dissociation of adsorbed RhF₆ into adsorbed RhF₅ and F on H-precovered Rh(111) (9.9 H atoms per nm²), slab cell with a surface area of 1.01 nm² / harmonic transition-state theory on r2SCAN+rVV10//rev-vdW-DF2 (remark: the same calculation in rev-vdW-DF2 missed its lab check on clean surfaces' barriers; the energy of spin polarization is rev-vdW-DF2's; the slab's lower magnetic state isn't used; may be too fast, as any rise to the separated fragments isn't counted) / log10 of the forward rate constant in s⁻¹ (200 °C) 6.5 / log10 of the forward rate constant in s⁻¹ (300 °C) 7.6 / log10 of the forward rate constant in s⁻¹ (400 °C) 8.5